With DFT-PBEsol, we obtain for Al2InLaO6 in R32 (remark: doubtful) a direction-averaged hole mass m_h (harmonic mean) of 1.707 m_e.